Rh3GeB (P4/mbm) by r2SCAN → color coordinate L* 78, CIE a* 1, b* 1, chroma (C*ab) 2
Ta-Pt-Ag compound Ta2Pt9Ag (P4/mmm) by r2SCAN → color coordinate L* 82, CIE a* 1, b* -2, chroma (C*ab) 2